Calculated properties

Q: What does r²SCAN+rVV10 give for the pristine monoclinic WO3(001) slab after adding 0.9 HCl per nm² as adsorbate (1.08 nm² slab cell)?
A: The valence band maximum of the slab's upper half relative to vacuum is -8.13 eV and the conduction band minimum of the slab's upper half relative to vacuum is -6.78 eV.

Task: estimate the r²SCAN+rVV10 result for uncovered 4H-SiC(11-20) (1.07 nm² slab cell).
Answer: valence band maximum of the slab's upper half relative to vacuum -5.64 eV and conduction band minimum of the slab's upper half relative to vacuum -4.63 eV

Task: estimate the HSE06//r²SCAN+rVV10 result for the surface of amorphous InGaZnO4, initially clean, with HCl adsorbed at an areal density of 3.4 nm⁻² (1.16 nm² slab cell) (remark: a rebuilt layer, which a real surface needn't reach; one patch of a glass that a learned potential made).
Answer: valence band maximum of the slab's upper half relative to vacuum -7.92 eV and conduction band minimum of the slab's upper half relative to vacuum -4.65 eV

Q: What does HSE06//r²SCAN+rVV10 give for anatase TiO2(001) fluorinated to 4.7 terminal F per nm², following replacement of 4.7 O per nm² with 2 F apiece (1.28 nm² slab cell) (remark: a rebuilt layer, which a real surface needn't reach)?
A: The valence band maximum of the slab's upper half relative to vacuum is -10.28 eV and the conduction band minimum of the slab's upper half relative to vacuum is -6.39 eV.

Task: estimate the HSE06//r²SCAN+rVV10 result for GaN(10-10) with one OH on each top Ga and one H on each top N, after adsorption of 4.1 HF per nm² (0.99 nm² slab cell) (remark: a rebuilt layer, which a real surface needn't reach).
Answer: valence band maximum of the slab's upper half relative to vacuum -6.77 eV and conduction band minimum of the slab's upper half relative to vacuum -2.97 eV

Q: What does HSE06//r²SCAN+rVV10 give for fluorinated hexagonal La2O3(0001) with F in a reconstructed form, loaded with 6.7 HF molecules per nm² (1.20 nm² slab cell) (remark: a rebuilt layer, which a real surface needn't reach)?
A: The valence band maximum of the slab's upper half relative to vacuum is -6.94 eV and the conduction band minimum of the slab's upper half relative to vacuum is -0.85 eV.

Task: estimate the HSE06//r²SCAN+rVV10 result for OH/H-terminated Ge(100)-(2×1), one OH and one H per dimer with the OH all on one side of the row, with 1.6 OH per nm² replaced by Cl (1.28 nm² slab cell) (remark: r2SCAN+rVV10 missed its lab check on level shifts).
Answer: valence band maximum of the slab's upper half relative to vacuum -5.85 eV and conduction band minimum of the slab's upper half relative to vacuum -4.10 eV

Q: What does HSE06//r²SCAN+rVV10 give for SrTiO3(001) (tetragonal, SrO-terminated), bare before adsorption of 7.4 HCl per nm² (1.21 nm² slab cell) (remark: a rebuilt layer, which a real surface needn't reach)?
A: The valence band maximum of the slab's upper half relative to vacuum is -7.32 eV and the conduction band minimum of the slab's upper half relative to vacuum is -3.74 eV.

Task: estimate the HSE06//r²SCAN+rVV10 result for Si(100)-(2×1) surface with every dimer terminated by one H per atom, loaded with 3.4 HF/nm² (1.18 nm² slab cell) (remark: a rebuilt layer, which a real surface needn't reach; r2SCAN+rVV10 missed its lab check on level shifts).
Answer: valence band maximum of the slab's upper half relative to vacuum -6.11 eV and conduction band minimum of the slab's upper half relative to vacuum -4.07 eV

Task: estimate the HSE06//r²SCAN+rVV10 result for a restructured amorphous SiO2 surface bearing free OH groups following uptake of 0.7 HF per nm² (1.45 nm² slab cell) (remark: a rebuilt layer, which a real surface needn't reach; one patch of a glass that a learned potential made).
Answer: valence band maximum of the slab's upper half relative to vacuum -9.42 eV and conduction band minimum of the slab's upper half relative to vacuum -1.87 eV

Task: estimate the r²SCAN+rVV10 result for the (10-10) surface of AlN, capped with one F per top-layer Al and one H per top-layer N, after removal of 4.3 N per nm² with 3 F put in place of each (0.93 nm² slab cell) (remark: a rebuilt layer, which a real surface needn't reach).
Answer: valence band maximum of the slab's upper half relative to vacuum -8.13 eV and conduction band minimum of the slab's upper half relative to vacuum -3.67 eV

Q: What does HSE06//r²SCAN+rVV10 give for initially bare GaAs(110), after adsorbing 13.3 H per nm² (1.35 nm² cell) (remark: a rebuilt layer, which a real surface needn't reach; r2SCAN+rVV10 missed its lab check on level shifts)?
A: The valence band maximum of the slab's upper half relative to vacuum is -4.87 eV and the conduction band minimum of the slab's upper half relative to vacuum is -2.71 eV.